tetragonal ZnWO₄ in I4₁/a, #88; TASK; calculated bandgap 3.2 eV
tetragonal HfSiO₄ in I4₁/amd, #141, (110) in-plane biaxial strain of -1%; DFT-HSE06; calculated bandgap 7.3 eV; vs observed: unstrained HfSiO4 (amorphous): band gap 6.0 eV
orthorhombic KCa₂TaO₅ in Immm, #71; DFT-PBEsol; calculated bandgap 3.2 eV
CaZn2GeSi in I-4m2; DFT-HSE06; calculated bandgap 0.0 eV
cubic ordered Zn₀.₂₅Hg₀.₇₅Te in P4̄3m, #215; PBEsol+D3; calculated bandgap 0.0 eV
monoclinic BaSrMgB₂O₆ in Cm, #8; mTASK; calculated bandgap 7.1 eV
tetragonal LaNi₃Si in P4mm, #99, at the lattice parameters of LaPd₃Si; DFT-HSE06; calculated bandgap 0.0 eV
cubic Cs₂PdH₆ in Fm3̄m, #225; DFT-HSE06; calculated bandgap 4.4 eV